Simulation summary

DFT-r2SCAN predicts that Be on Si's site next to Mg on Si's site in 4H-SiC [P63mc] (on the quasi-cubic site of Si and the quasi-cubic site of Si, net spin 0 μB at charge -2 and 1 μB at charge -3, in a metastable form at charge -3) (remark: the spin is unsure; the pair isn't bound at some charges; such barriers missed their lab check, and real ones can be far lower) has a classical capture barrier from the configuration-coordinate curves (electron capture at charge -2) of 0.62 eV and a Marcus capture barrier (electron capture at charge -2) of 1.10 eV.
r2SCAN+rVV10 predicts that a gain peak (mostly the symmetric C-H stretch of CH3 bonded to N; the higher in wavenumber of 2 such) in the infrared difference spectrum (after less before, reacting groups only, field normal to the surface, 20 cm-1 line width) of the step Hf(NEtMe)4 → Hf(NEtMe)3* + NEtMe* on bare Ge(100), with buckled dimers (p(2×2)) (1.3 nm² cell) (remark: the product may have lower forms) has a harmonic wavenumber of 2980 cm-1.
DFT-HSE06 predicts that an O vacancy near the interface of Hf0.5Zr0.5O2/SiO2 on the (001) surface of Si (0.1 Å into the amorphous SiO2 from interface 2, the first interface of SiO2 with Hf0.5Zr0.5O2, at a site bonded to 1 Hf + 1 Si + 1 Zr) (remark: one site in one model; not converged with the cell's size; this method missed its lab check; includes rebonding) has a mass-weighted displacement ΔQ between the charge states (+2/+1) of 11.2 amu^½ Å.
rev-vdW-DF2 gives one magnesium atom incorporated on the silicon sublattice of Ti5Si3 at 5.1 Å below the Si/Ti-terminated (0001) face (remark: run without spin, though it may be magnetic) a height of Mg above the clean surface's top atoms of -5.06 Å, a displacement of Mg from the lattice site of 0.08 Å, a distance from Mg to the nearest Ti of 2.66 Å, a distance from Mg to the nearest Si of 2.87 Å, a Bader charge of Mg of 1.24 e and a largest displacement of a host atom of 0.19 Å.
PBEsol on r2SCAN geometries predicts that one impact of a neutral 25 eV Xe atom on amorphous SiO2 with 4.1 Si-CH3 per nm² (incident along the normal, on a line that passes 0.98 Å from H 1.2 Å above the top and 1.54 Å from H 1.4 Å above the top, slab at 0 K, at the moment of the greatest force on the projectile) (remark: not checked against measurements; one trajectory, not a mean; a learned potential made the glass) has a potential energy (relative to the slab at rest and the projectile far away) of 5.88 eV.
LAK on r2SCAN geometries predicts that an In atom (bonded to 5 O at 2.05 to 2.23 Å) in a-In2O3 (pristine, quenched model 7) (remark: such values missed their lab check, which had only other elements; a learned potential made the glass) has a quadrupole coupling C_Q of ¹¹⁵In of 301 MHz.
rev-vdW-DF2 gives the reaction CHCCCHCHO* + O* → CHCCCHCO* + OH* on Rh(100) (remark: not checked against measurements) a reaction energy (each species adsorbed separately) of -0.44 eV.
DFT-r2SCAN gives a Fe interstitial in TiAlN2 [I41/amd, no. 141] (chemically ordered alloy) a Bader charge of Fe of -0.31 e, a magnetic moment of Fe of 1.06 μB, a relaxation volume of 18.7 Å³, a shortest Fe-N distance of 1.83 Å, a shortest Fe-Al distance of 2.10 Å and a shortest Fe-Ti distance of 2.25 Å.
binary-encounter-Bethe (BEB) theory on G0W0 levels//ωB97X-D3(BJ) predicts that gaseous Cu(OH)2 (name: dihydroxocopper) (remark: not checked against measurements) has a total electron-impact ionization cross section at 100 eV of 7.55 Å², a total electron-impact ionization cross section at 200 eV of 6.93 Å², a total electron-impact ionization cross section at 500 eV of 4.73 Å² and a total electron-impact ionization cross section at 1000 eV of 3.08 Å².
r2SCAN with half a core hole predicts that an O atom (neighbours Ga at 1.89 Å (which has 4 O), Ga at 1.89 Å (4 O), Ga at 1.91 Å (5 O)) in amorphous ternary oxide containing indium and gallium in a mole ratio of 1 to 5 (quenched structure 1, no defects, broadening of 1 eV, energy axis shifted so the ZnO peak matches experiment) (remark: such values missed their lab check; a learned potential made the glass) has an onset of the O K-edge absorption (where the cross-section reaches 0.25 Mb) of 533.17 eV, a centroid of the O K-edge absorption (over 528 to 548 eV) of 539.40 eV, a peak energy of the O K-edge absorption (1st of 4 peaks) of 535.1 eV, a peak energy of the O K-edge absorption (2nd of 4 peaks) of 536.6 eV, a peak energy of the O K-edge absorption (3rd of 4 peaks) of 538.9 eV and a peak energy of the O K-edge absorption (4th of 4 peaks) of 544.3 eV.
HISS gives As in the Si dangling-bond site backed by two Si and one O, near the interface between HfO2 and Si(001) (0.6 Å from the bottom HfO2/Si(001) interface (interface 2), on the Si side) (remark: one site in one model; not checked against measurements) a passivation reaction energy (negative if exothermic) exchanging atoms with grey As and Si (Fermi level at mid-gap of Si) of -0.11 eV.
harmonic transition-state theory on optB88-vdW//rev-vdW-DF2 gives the reaction HCHO* → HCO* + H* on Ru(0001) precovered with 1.3 hfac per nm² (1.59 nm² cell, hfac: hexafluoroacetylacetonate) (remark: the same calculation in rev-vdW-DF2 missed its lab check on clean surfaces' barriers) a log10 of the forward rate constant in s⁻¹ (200 °C) of 12.6, a log10 of the forward rate constant in s⁻¹ (300 °C) of 12.8, a log10 of the forward rate constant in s⁻¹ (400 °C) of 12.9 and a log10 of the backward rate constant in s⁻¹ (300 °C, per site at unit coverages) of 8.4.
PBEsol on HSE06 geometries predicts that Al-site Ta in AlN (aluminum nitride) (charge +1, spin 1/2, about Cs symmetry, nucleus: Ta with 5 N at 1.96 to 2.78 Å, part of the defect and with the most spin) (remark: transition-metal guests' couplings missed their lab check; the orbital term is left out, and may be large; the isotropic part lacks core polarization) has an axial ¹⁸¹Ta hyperfine coupling b (A∥ = a + 2b) of -59.4 MHz.
r2SCAN with half a core hole predicts that an O atom (of a hydroxyl; neighbours Ga at 1.90 Å (which has 5 O), Zn at 2.02 Å (4 O); H at 0.973 Å; 0.97 Å from the defect) at interstitial H (charge +1; as a hydroxyl; nearest metals Ga at 2.4 Å, Ga at 2.4 Å, Zn at 2.5 Å, Zn at 2.6 Å and Zn at 2.9 Å) in amorphous Ga-Zn oxide (Ga:Zn = 1:1) (1 eV broadening, energy scale calibrated to ZnO's measured peak) (remark: such values missed their lab check; a learned potential made the glass) has an onset of the O K-edge absorption (where the cross-section reaches 0.25 Mb) of 533.91 eV, a centroid of the O K-edge absorption (over 528 to 548 eV) of 540.55 eV, a peak energy of the O K-edge absorption (1st of 3 peaks) of 536.2 eV, a peak energy of the O K-edge absorption (2nd of 3 peaks) of 539.9 eV and a peak energy of the O K-edge absorption (3rd of 3 peaks) of 542.1 eV.
DFT-r2SCAN gives an O atom (bonded to 4 Ga; 2.57 Å from the defect) at an O vacancy with one H 3.7 Å away (charge -1; as H on metal; the missing O was bonded to 1 In and 2 Ga; the metals nearest to the vacant site are In at 1.5 Å, In at 2.0 Å, In at 2.4 Å, In at 3.3 Å and Ga at 3.3 Å) in amorphous ternary oxide containing indium and gallium in a mole ratio of 1 to 1 (remark: such values missed their lab check; a learned potential made the glass; it may ionize in a larger cell; metals trap two of the electrons, and in HSE06 such forms are almost never as stable as charge +1) a quadrupole coupling C_Q of ¹⁷O of 3.11 MHz and a field-gradient asymmetry η of 0.32.
r2SCAN on HSE06 geometries predicts that substitutional S paired with substitutional Bi in Si (silicon) (charge 0, spin 1/2, about Cs symmetry, nucleus: Si with 1 S at 2.33 Å and 3 Si at 2.33 to 2.35 Å, with the most spin, mean of 2 alike) (remark: probably depends on the cell's size; the isotropic part lacks core polarization) has an isotropic ²⁹Si hyperfine coupling a of -37.5 MHz and an axial ²⁹Si hyperfine coupling b (A∥ = a + 2b) of -11.1 MHz.